DFT results

HSE gives KNaCoO3 (P21) a formation energy from the elements of -1.32 eV/atom.

r²SCAN gives UHf₃N₄ (I4/mmm) a formation energy from the elements of -1.75 eV/atom.

GGA-PBE gives Cs2Cr3Se4 (Fmm2) a formation energy from the elements of -0.69 eV/atom.

GGA-PBE gives ZrBr (P2₁/m) a formation energy from the elements of -0.82 eV/atom.